DFT results

r²SCAN ΔSCF on r²SCAN+rVV10 geometries run on β-Si3N4(0001) with 6.0 NH2 and 6.0 NH per nm², N atom (in C2H11AlHfN3; bonded to 2 H, Al and Hf) of the adsorbed product of the step Hf-N-H* + AlMe3 → Hf-N-AlMe2* + CH4 (earlier: HfCl4 binds at N-H and loses Cl as HCl, then NH3 replaces the grafted group's Cl with NH2, releasing HCl (three times)), coverage 0.67 per nm² (remark: its lab check passed, but had no case like this; the product may have lower forms) finished: binding energy Eb of the nitrogen 1s level with respect to the vacuum level of the surface without adsorbates (calibrated to one measured line) = 401.86 eV, N 1s BE shift from the substrate signal = 1.44 eV, N 1s CLS in the initial-state approximation, relative to the substrate peak = 0.49 eV, N 1s core-level shift from the substrate line (final-state part only) = 0.95 eV